Ga$_3$Zn$_7$ (P$\bar{1}$) was studied in OFR2, where its near-Fermi-level density of states (DOS, window half-width ≈ 0.2 eV) equals 0.276 states/eV per atom.
Sr2Au4Ga3Al (C222) was studied in vdW-DF3-opt1, where its near-Fermi-level density of states (DOS, window half-width ≈ 0.4 eV) equals 0.446 states/eV per atom.
Within PBEsol, the (010) surface of NaNiO2 (Pmmn) (6.8 Å film) (remark: doubtful) is found to have an electron affinity (EA) of 3.75 eV.
the Cu$_5$Pt$_6$Sb(001) surface (Immm) (d$_{slab}$ = 17.8 Å) was studied in HSE06, where its computed band gap equals 0.00 eV.
Within HSE06, MgV4O10 (Amm2) is found to have a near-Fermi-level density of states (DOS, window half-width ≈ 0.4 eV) of 0.000 states/eV per atom and a largest on-site spin moment of 0.769 Bohr magnetons.
Within PET-OMat-S (machine-learned potential), Sc2HfIn (P4/mmm) is found to have a formation energy of -0.23 eV/atom.
Within HSEsol, the SnNiCuAg(010) surface (Ama2) (d$_{slab}$ = 8.9 Å) (remark: doubtful) is found to have a near-Fermi-level density of states (DOS, window half-width ≈ 0.2 eV) of 0.343 states/eV per atom.
Within TM, the Ba$_3$O(110) surface (Cmme) (d$_{slab}$ = 12.0 Å) is found to have a workfunction of 2.17 eV.
Within r2SCAN, Zn substituting for Co (next to 6 Co, 3 Fe and 3 Ni) in Fe3Co3Ni4 (P3m1) (11.1% Zn) is found to have a near-Fermi-level density of states (DOS, window half-width ≈ 0.4 eV) of 0.780 states/eV per atom, a spin polarisation near the Fermi level of -63.77 %, a net spin magnetisation per cell of 46.85 Bohr magnetons and a largest on-site spin moment of 2.857 Bohr magnetons.
Within PBEsol, V substituting for Ti (site 3 of 3) in Ti3SiO8 (Pm) (1 in 6) is found to have a net spin magnetisation per cell of 1 Bohr magnetons and a largest on-site spin moment of 0.698 Bohr magnetons.
The $\mathrm{V_{Sb}}$ (q = 0) defect in BiSc$_4$Sb$_2$ (I$\bar{4}$2d) (calculated in a cell of 28 atoms) was studied in LDA, where its near-Fermi-level density of states (DOS, window half-width ≈ 0.4 eV) equals 1.108 states/eV per atom.
Within r2SCAN+rVV10, AlAu$_2$Ti (P4/mmm) is found to have a total magnetic moment per atom of 0.28 μB/atom.
Within HSE06, Mn substituting for Ta in Ta2AlC MAX phase (P63/mmc) (1 in 16) is found to have a near-Fermi-level density of states (DOS, window half-width ≈ 0.4 eV) of 0.246 states/eV per atom, a spin polarisation near the Fermi level of 3.94 %, a net spin magnetisation per cell of 3.827 Bohr magnetons and a largest on-site spin moment of 3.802 Bohr magnetons.
GeSi$_7$C$_7$Sn (R3m) was studied in rMS-RPBEl, where its near-Fermi-level density of states (DOS, window half-width ≈ 0.4 eV) equals 0.089 states/eV per atom.
Within PBEsol, AlB$_3$P$_2$As$_2$ (P3m1) is found to have a near-Fermi-level density of states (DOS, window half-width ≈ 0.4 eV) of 0.207 states/eV per atom.
Within r2SCAN, the $\mathrm{Fe_{Ni}}$ defect (next to 8 Ni and 5 Si) in Ni$_3$IrSi$_2$ (Pmc2$_1$) (1-in-12 replacement) is found to have a substitutional energy of 0.53 eV.
Within vdW-DF2, the $\mathrm{W_{Hf}}$ defect in InHf$_2$N (P6$_3$/mmc) (1-in-16 replacement) (remark: doubtful: it includes the strain energy of another functional's geometry) is found to have a substitutional energy of 2.69 eV.
GaPt$_6$Ta (P4/mmm) was studied in LDA, where its near-Fermi-level density of states (DOS, window half-width ≈ 0.4 eV) equals 0.329 states/eV per atom.
HfCo6Si6 (P6/mmm) was studied in r2SCAN+rVV10, where its average volume per atom equals 11.6 Å3/atom.
Within PBEsol, the (10-10) surface plane of potassium uranium fluoride K2UF6 (P-62m) (22.7 Å thick film) is found to have an IP of 2.76 eV.
Within PBEsol, SnPbSTe (P2$_1$/m) is found to have a lowest ω$_{opt}$(Γ) (< 0 if imaginary) of 34.04 cm^-1.
A (010)-oriented film of AlZn$_2$Au$_2$ (approximately 14 Å thick, indexed in the ordered unit cell, with Cu on the outermost Au sites) was studied in HSE06 (remark: doubtful: the cells may differ in a second way, such as a distortion that only some of them made, so their differences needn't come from the stated change), where its workfunction equals 4.38 eV.
Within HSE06, the $\mathrm{Al_{Ga}}$ defect in delafossite copper gallium oxide (R$\bar{3}$m) (x_Al = 25%) is found to have a cell length a of 2.954 Å, a cell parameter along the c axis of 17.12 Å, an average distance from the impurity site to the 6 nearest atoms of 1.928 Å and a change in average atomic volume of -2.374 %.
Within HSE06, MgHgTe2 (Pmn21) is found to have a computed E$_g$^dir of 1.317 eV.